We ran r2SCAN on Hg2Cd5S7 in I-4m2 (remark: without LO-TO splitting) and found that its ω_max(Γ) is 290 cm⁻¹. When C16H15 in No. 2 (under 1 GPa pressure) is calculated with rVV10 (remark: doubtful: the cell isn't fully relaxed; without LO-TO splitting), the ω_max(Γ) is 3112 cm⁻¹. When Co4Cu3Al in No. 8 is calculated with MACE-MPA-0 (machine-learned potential) (remark: without LO-TO splitting), the ω_max(Γ) is 316 cm⁻¹. When Hf8Pt in I4/mmm is calculated with PBEsol (remark: without LO-TO splitting), the ω_max(Γ) is 148 cm⁻¹. When ScPt2Sn in Cmcm is calculated with MACE-MPA-0 (machine-learned potential) (remark: without LO-TO splitting), the ω_max(Γ) is 202 cm⁻¹. We ran PET-OMat-S (machine-learned potential) on La2Co2CSi2 in No. 12 (remark: without LO-TO splitting) and found that its ω_max(Γ) is 815 cm⁻¹. When GeSiO4 in No. 216 is calculated with r2SCAN (remark: without LO-TO splitting), the ω_max(Γ) is 1172 cm⁻¹. When C10H10Cl4N2Pt in No. 12 is calculated with r2SCAN+D3(BJ) (remark: without LO-TO splitting), the ω_max(Γ) is 3251 cm⁻¹. When SiSn in No. 186 (biaxial ε_∥ = +3%, (0001) plane) is calculated with PET-OMAD-S (machine-learned potential) (remark: without LO-TO splitting), the ω_max(Γ) is 324 cm⁻¹. When AuCu2Sn3 in No. 194 is calculated with SevenNet-0 (machine-learned potential) (remark: without LO-TO splitting), the ω_max(Γ) is 191 cm⁻¹. When Co5Au in No. 65 is calculated with EAM (force field) (remark: without LO-TO splitting), the ω_max(Γ) is 273 cm⁻¹. When ScTlS2 in No. 166 is calculated with PBEsol (remark: without LO-TO splitting), the ω_max(Γ) is 310 cm⁻¹.